DFT results

## baddeleyite-type hafnia, vacancy–W defect pair (VHf–WHf), charge -3, spin 1/2, about C1 symmetry, nucleus: Hf with 7 O at 2.04 to 2.23 Å, 3.44 Å from the atom with the most spin
hybrid DFT (HSE06) results
remark: hardly checked against measurements for such a metal; the isotropic part lacks core polarization
principal ¹⁷⁷Hf hyperfine value (smallest in size): 12.9 MHz
principal ¹⁷⁷Hf hyperfine value (middle in size): 13.3 MHz
principal ¹⁷⁷Hf hyperfine value (largest in size): 14.3 MHz